DFT results

r2SCAN+SOC predicts that ordered Sr₀.₅Ca₂.₅Mg₂ in P4/mmm has an electronic DOS in a window of about ±0.4 eV centered on the Fermi energy of 0.888 states/eV per atom.

TASK gives La2Ir4GeAs3 in P-4m2 an electronic DOS in a window of about ±0.4 eV centered on the Fermi energy of 0.473 states/eV per atom.

r2SCAN+rVV10 gives Cu substituting for Cr in CrSnO2 in P63/mmc (1 in 8) (remark: doubtful: the run may have ended in a false, metastable or unconverged electronic or spin state) an electronic DOS in a window of about ±0.4 eV centered on the Fermi energy of 0.186 states/eV per atom, a spin polarisation of the electronic states near the Fermi level of -19.99 % and a total spin moment per cell of 21.68 μ_B.

PBEsol gives Ru₅Co₃Ge₂Si₆ in P4mm an electronic DOS in a window of about ±0.4 eV centered on the Fermi energy of 0.404 states/eV per atom, a spin polarisation of the electronic states near the Fermi level of -12.71 % and a largest local spin magnetic moment μ_spin of 0.525 μ_B.